{"compound": "ordered EuIn₀.₅Al₁.₅", "space_group": "R-3m", "method": "MACE-MPA-0 (machine-learned potential)", "lowest optical phonon at the zone centre (negative if imaginary) [cm⁻¹]": 87.58}
{"compound": "ordered Cd₀.₅Zn₀.₅S", "space_group": "P3m1", "system": "+0.75% uniaxial strain along [1-100]", "method": "DFT-PBE", "lowest optical phonon at the zone centre (negative if imaginary) [cm⁻¹]": 53.08}
{"compound": "TiPt2Pd", "space_group": "P4mm", "system": "on the lattice of TiCo2Pd", "method": "MACE-MPA-0 (machine-learned potential)", "lowest optical phonon at the zone centre (negative if imaginary) [cm⁻¹]": 113.5}
{"compound": "PbCdSSe", "space_group": "Pmm2", "method": "PET-MAD-S 1.6 (machine-learned potential)", "lowest optical phonon at the zone centre (negative if imaginary) [cm⁻¹]": 29.30}
{"compound": "ordered W₀.₇₅Mo₀.₂₅S₂", "space_group": "P-6m2", "system": "+1% uniaxial strain along [1-100]", "method": "r2SCAN+rVV10", "lowest optical phonon at the zone centre (negative if imaginary) [cm⁻¹]": 17.24}
{"compound": "TaMoSe₄", "system": "nanosheet", "method": "PET-MAD-S 1.6 (machine-learned potential)", "lowest optical phonon at the zone centre (negative if imaginary) [cm⁻¹]": 90.15}
{"compound": "CaTaSbO₆", "space_group": "F-43m", "method": "MACE-MPA-0+D3(BJ) (machine-learned potential)", "lowest optical phonon at the zone centre (negative if imaginary) [cm⁻¹]": -180.5}
{"compound": "YAg", "space_group": "Cmcm", "method": "DFT-r2SCAN", "lowest optical phonon at the zone centre (negative if imaginary) [cm⁻¹]": 88.66}
{"compound": "In3GaAsSb3", "space_group": "Pmm2", "method": "PET-OMAD-S (machine-learned potential)", "lowest optical phonon at the zone centre (negative if imaginary) [cm⁻¹]": 37.74}
{"compound": "ordered GaTe₀.₃₇₅Se₀.₃₇₅S₀.₂₅", "space_group": "Pm", "method": "SevenNet-l3i5+D3(BJ) (machine-learned potential)", "lowest optical phonon at the zone centre (negative if imaginary) [cm⁻¹]": 14.54}
{"compound": "Ga3PAs2", "space_group": "Cm", "method": "DFT-PBE", "lowest optical phonon at the zone centre (negative if imaginary) [cm⁻¹]": 65.38}
{"compound": "NiAs-type SnCu", "space_group": "P6₃/mmc", "system": "+1% uniaxial strain along [0001]", "method": "PET-MAD-S 1.6 (machine-learned potential)", "lowest optical phonon at the zone centre (negative if imaginary) [cm⁻¹]": 99.27}